{"compound": "oxygen interfacial diffusion at the coincidence-lattice interface of Ir(111) against Al-terminated Al2O3(0001) in its α phase", "system": "3:1 heterointerface supercell, azimuthal angle 30°, misfit strain of -1.1% and -1.1% accommodated in Al2O3", "method": "PBEsol", "remark": "the same calculation in r2SCAN missed its lab check; an idealized interface; the cell's two interfaces act on each other across the thin layer", "energy of the substitutional O above the most stable state of O there [eV]": 0.20, "energy of the interstitial O above the most stable state of O there [eV]": 0.00}